Computed values

[ωB97M-V/SMD//B3LYP-D4 with no outer waters] aqueous conversion of [BiF2(H2O)5]⁺ (distorted pentagonal bipyramidal, singlet) to [BiF2(H2O)3]⁺ (square pyramidal, singlet), water in the balanced reaction taken as liquid (remark: not checked against measurements): Gibbs energy change under standard-state conditions at 25 °C = -3.2 kJ/mol